Crystal, Case, Functional, Remark, Result
amorphous InGaZnO₄ with a low mass density of 5.24 g cm⁻³, "O atom (bonded to 1 In, 1 Ga and 1 Zn; 3.03 Å from the defect) at interstitial H (charge -1; as H on metal; nearest metals In at 1.8 Å, Zn at 2.7 Å, Zn at 2.7 Å, Ga at 2.9 Å and Ga at 3.3 Å)", HSE06 on r2SCAN geometries, such values missed their lab check; a learned potential made the glass; usually not the lowest form at this charge, ¹⁷O QCC (C_Q) 5.79 MHz
amorphous Ga2O3, "O atom (bonded to 3 Ga; 2.65 Å from the defect) (the 2nd highest in coupling of 3 such) at an O vacancy holding two H (charge +2; as one H on metal and a hydroxyl; the missing O was bonded to 3 Ga; nearest metals Ga at 1.8 Å, Ga at 1.9 Å, Ga at 2.4 Å, Ga at 3.1 Å and Ga at 3.5 Å)", DFT-r2SCAN, such values missed their lab check; a learned potential made the glass, ¹⁷O QCC (C_Q) 4.73 MHz; asymmetry parameter of the nuclear quadrupole interaction 0.61
a-InGaZnO (In:Ga:Zn = 2:1:2), "O atom (bonded to 1 In, 1 Ga and 1 Zn; 3.26 Å from the defect) at an O vacancy holding one H (charge +1; as H on metal; the missing O was bonded to 2 In, 1 Ga and 1 Zn; nearest metals Zn at 1.9 Å, In at 2.2 Å, Ga at 2.4 Å, In at 2.6 Å and Zn at 3.1 Å)", HSE06 on r2SCAN geometries, such values missed their lab check; a learned potential made the glass, ¹⁷O QCC (C_Q) 3.51 MHz
amorphous In-Ga-Zn oxide (In:Ga:Zn = 3:1:1), "O atom (bonded to 2 In and 2 Zn at 2.06 to 2.17 Å), defect-free, quenched sample 4", r2SCAN with semicore states, such values missed their lab check; a learned potential made the glass, ¹⁷O QCC (C_Q) 3.37 MHz
a-InGaZnO (In:Ga:Zn = 2:2:1), "O atom (bonded to 4 In at 2.14 to 2.38 Å), defect-free quenched configuration #4", DFT-r2SCAN, such values missed their lab check; a learned potential made the glass, ¹⁷O QCC (C_Q) 1.60 MHz; asymmetry parameter of the nuclear quadrupole interaction 0.27
non-crystalline In-Ga oxide of metal composition In:Ga = 1:1, "O atom (bonded to 1 In and 2 Ga; 3.26 Å from the defect) at interstitial H (charge +1; as a hydroxyl; nearest metals Ga at 2.4 Å, In at 2.6 Å, Ga at 2.9 Å, In at 3.0 Å and In at 3.2 Å)", HSE06 on r2SCAN geometries, such values missed their lab check; a learned potential made the glass, ¹⁷O QCC (C_Q) 4.17 MHz
a-InGaZnO (In:Ga:Zn = 4:2:3), "O atom (bonded to 3 In; 2.94 Å from the defect) at an O vacancy holding one H (charge -1; as H on metal; the missing O was bonded to 1 In, 1 Ga and 2 Zn; nearest metals In at 1.4 Å, In at 2.1 Å, In at 2.1 Å, Zn at 3.0 Å and Ga at 3.4 Å)", LAK on r2SCAN geometries, "such values missed their lab check; a learned potential made the glass; metals trap two of the electrons, and in HSE06 such forms are almost never as stable as charge +1", ¹⁷O QCC (C_Q) 4.06 MHz
amorphous In-Ga oxide (In:Ga = 1:5), "O atom (neighbours Ga at 1.84 Å (which has 5 O), Ga at 1.86 Å (4 O), Ga at 2.06 Å (5 O); 2.51 Å from the defect) at interstitial H (charge -1; as H on metal; nearest metals Ga at 1.6 Å, Ga at 2.6 Å, Ga at 3.1 Å, Ga at 3.2 Å and Ga at 3.3 Å)", HSE06 on r2SCAN geometries, such values missed their lab check; a learned potential made the glass; usually not the lowest form at this charge, ¹⁷O QCC (C_Q) 6.76 MHz; asymmetry parameter of the nuclear quadrupole interaction 0.60
a-InGaZnO (In:Ga:Zn = 1:2:1), "O atom (neighbours Ga at 1.85 Å (which has 3 O), In at 2.10 Å (5 O), In at 2.22 Å (6 O); 2.73 Å from the defect) at an O vacancy holding one H (charge +1; as H on metal; the missing O was bonded to 1 In, 1 Ga and 1 Zn; nearest metals Ga at 1.7 Å, Zn at 1.9 Å, In at 2.9 Å, Zn at 3.5 Å and Ga at 3.5 Å)", DFT-r2SCAN, such values missed their lab check; a learned potential made the glass; includes a lasting rearrangement of the glass, ¹⁷O QCC (C_Q) 3.92 MHz; asymmetry parameter of the nuclear quadrupole interaction 0.57
non-crystalline In-Zn oxide of metal composition In:Zn = 5:1, "O atom (bonded to 4 In; 3.44 Å from the defect) at interstitial H (charge -1; as H on metal; nearest metals In at 2.0 Å, In at 2.0 Å, In at 2.7 Å, In at 3.1 Å and In at 3.2 Å)", DFT-r2SCAN, such values missed their lab check; a learned potential made the glass; usually not the lowest form at this charge; includes a lasting rearrangement of the glass, ¹⁷O QCC (C_Q) -2.44 MHz; asymmetry parameter of the nuclear quadrupole interaction 0.66
non-crystalline In-Zn oxide of metal composition In:Zn = 1:5, "O atom (bonded to 1 In and 3 Zn; 2.68 Å from the defect) at interstitial H (charge +1; as a hydroxyl; nearest metals Zn at 2.4 Å, Zn at 2.5 Å, Zn at 2.6 Å, Zn at 2.6 Å and Zn at 2.7 Å)", DFT-r2SCAN, such values missed their lab check; a learned potential made the glass; includes a lasting rearrangement of the glass, ¹⁷O QCC (C_Q) 4.31 MHz; asymmetry parameter of the nuclear quadrupole interaction 0.47
a-InGaZnO (In:Ga:Zn = 2:1:1), "O atom (bonded to 2 In and 2 Zn; 3.42 Å from the defect) at interstitial H (charge -1; as a hydroxyl; nearest metals Zn at 2.5 Å, Ga at 2.8 Å, In at 2.8 Å, In at 3.0 Å and In at 3.0 Å)", HSE06 on r2SCAN geometries, "such values missed their lab check; a learned potential made the glass; it may ionize in a larger cell; metals trap two of the electrons, and in HSE06 such forms are almost never as stable as charge +1", ¹⁷O QCC (C_Q) -1.44 MHz